First-principles data

With DFT-r2SCAN, we obtain for an Si vacancy containing added H near the interface of Si4O5N2 with the (001) face of Si (at a depth of 3.4 Å in the Si from interface 1) (remark: one site in one model; a nearby site is lower; a lower state of another sort isn't counted; a broken-symmetry spin state; not checked against measurements) a binding energy (positive if bound) relative to interstitial H 5.5 Å into the Si (Fermi level at the VBM of Si) of 1.86 eV and a binding energy (positive if bound) relative to interstitial H 5.5 Å into the Si (Fermi level at mid-gap of Si) of 2.24 eV.